Computed values

Crystal & System & Method & Remark & Result \\
\hline
SiO$_2$ in non-crystalline form & one CO2 molecule, saddle-point configuration at one amorphous cell's Si7O7 ring bottleneck, nearest atom 2.06 Å from the center in the gas-free matrix, minimum penetrant–matrix distance C–O 2.55 Å & r2SCAN+rVV10 & a learned potential made the glass & highest harmonic eigenfrequency of the guest with the glass immobilised 2400 cm^-1; rigid-host harmonic frequency ω of guest mode 2 (in descending order of frequency) 1350 cm^-1; 3rd largest harmonic wavenumber of the guest species with the host immobilized 630 cm^-1; harmonic vibrational frequency of the guest's 4th highest mode with the glass atoms frozen 630 cm^-1; harmonic vibrational frequency of the guest's 5th highest mode with the glass atoms frozen 260 cm^-1; harmonic vibrational frequency of the guest's 6th highest mode with the glass atoms frozen 180 cm^-1 \\
a proton bound to O at the 180° domain wall on (100) in polar orthorhombic (Pca21) HfO2 & with the tetragonal pattern reversed and the polar layers in register, charge +1, defect at (0.25, 0.25, 0.25) of the non-polar parent's cell, 4-fold O site, one defect per 51 Å² of wall, wall moving with oxygen crossing the cation plane & LDA on r2SCAN+rVV10 geometries & not checked against measurements & pristine-wall migration barrier for the same area of wall 0.124 eV \\
gas-phase reaction Al(iPr-amd)Cl2 → Al(CH3)Cl2 + CH3CH(CH3)NCNCH(CH3)CH3 & iPr-amd: N,N'-diisopropylacetamidinate & ωB97M-V//PBE0-D3(BJ) & not checked against measurements & ΔH$_r$(T = 298 K) 286.2 kJ mol⁻¹ \\
Se + Pt system (two neutral atoms in free space) & ΔE = E$_{pair}$ − ΣE_atom, lowest electronic state identified & scalar-relativistic Hartree-Fock & not checked against measurements & interaction energy ΔE$_{int}$ at 0.8 Å 557.0 eV; interaction energy ΔE$_{int}$ at 0.9 Å 344.8 eV; interaction energy ΔE$_{int}$ at 1 Å 215.7 eV \\
aqueous-phase dissociation according to [Cu(C$_3$H$_4$N$_2$)(H$_2$O)$_3$]⁺ ⇄ H⁺ + [Cu(C$_3$H$_4$N$_2$)(OH)] + 2 H$_2$O & ligand, in any protonation state: pyrazole & PBE0-D3(BJ)/SMD//B3LYP-D4 with no outer waters and a literature proton hydration energy & the same calculation in ωB97M-V/SMD missed its lab check; the method's mean absolute error on like measurements is 4.1 log units & ionisation constant pKa at 25 °C 6.5 \\
the first transition state in the aqueous cleavage of the Ge-Si bond of Ge(SiH3)(OH)2-SiH3 (a cluster model of SiGe) by OH⁻ & 3 further explicit waters, etchant at 1 mol/L, associative path; at this point: Ge-O forms and H transfer & ωB97M-V/SMD//B3LYP-D4 & - & Ge–Si(leaving group) Wiberg bond index 0.94; IAO charge on the central Ge atom 0.85 e; IAO atomic charge on the departing Si atom 0.42 e; Wiberg bond index (WBI) for the incipient Ge–O bond 0.13 \\
Mo(NH2)F6 adsorbed on Mo/N-terminated β-Mo2N(001) & - & rev-vdW-DF2 & - & shortest adsorbate-to-substrate F–Mo bond distance 2.04 Å; shortest adsorbate-to-substrate N–Mo bond distance 2.16 Å; max. Mo-F bond length (adsorbate) 2.17 Å; intramolecular Mo–N bond length of the adsorbed species 2.23 Å \\
N$_2$_i molecule in a-In-Ga-Zn-O at an In:Ga:Zn atomic ratio of 3:2:1 & at a site next to a void, relaxing in charge state 0 to molecular N$_2$ with one N not bonded to any metal and the other bonded to In at 2.63 Å, Fermi level at the CBM, relative to N$_2$ gas & DD-PBE0 & a learned potential made the glass; not checked against measurements; without dispersion; one site in one model & E$_{form}$, charge state 0 1.25 eV \\
a free-standing (001) film of 12 cation layers cut from polar orthorhombic (Pca21) HfO2 & polar axis c, bare, faces named by its polarization as cut & r2SCAN+rVV10 & not checked against measurements; the film left that phase as it relaxed, and what it became depends on the search; the phase may yet survive in DFT; a lower form may have been missed & cation layer 1–2 spacing (numbering from the +P face) 2.656 Å; cation layer 2–3 spacing (numbering from the +P face) 2.638 Å; cation layer 3–4 spacing (numbering from the +P face) 2.620 Å; cation layer 4–5 spacing (numbering from the +P face) 2.625 Å; cation layer 5–6 spacing (numbering from the +P face) 2.612 Å; cation layer 6–7 spacing (numbering from the +P face) 2.602 Å \\
reaction Ru(acac)2(CO)2* → Ru(CH3C(O)CHC(CH2)O)(acac)(CO)2* + H* on Ru(0001) precovered with 1.3 acac per nm² & 1.59 nm² cell, acac: acetylacetonate & harmonic transition-state theory on optB88-vdW//rev-vdW-DF2 & the same calculation in rev-vdW-DF2 missed its lab check on clean surfaces' barriers; the barrier may be too high, as the path starts above the reactants' lowest state; may be too fast, as any rise to the separated fragments isn't counted & base-10 logarithm of the forward reaction rate constant in s⁻¹ at 200 °C 8.1; base-10 logarithm of the forward reaction rate constant in s⁻¹ at 300 °C 9.0; base-10 logarithm of the forward reaction rate constant in s⁻¹ at 400 °C 9.7 \\
loss of H⁻ from SiH$_2$FBr on gas-phase electron attachment to leave neutral SiHFBr & - & CCSD(T)//ωB97X-D3(BJ) & not checked against measurements & thermochemical onset at 0 K 3.25 eV \\
amorphous indium gallium zinc oxide with an atomic ratio of In:Ga:Zn = 1:1:2 & Zn atom (bonded to 4 O; 3.51 Å from the defect) at interstitial H (charge -1; as a hydroxyl; nearest metals Ga at 2.3 Å, Zn at 2.4 Å, Zn at 2.5 Å, Zn at 2.5 Å and In at 3.1 Å) & r2SCAN & not checked against measurements; a learned potential made the glass; it may ionize in a larger cell; metals trap two of the electrons, and in HSE06 such forms are almost never as stable as charge +1; without the cell's charged background, about 0.2 eV higher per unit of positive charge; with the core hole its sign may differ & initial-state contribution to the Zn 1s binding energy shift from the average over Zn atoms in the defect-free film -0.50 eV; defect-induced initial-state shift in the Zn 1s binding energy of the same atom 0.10 eV \\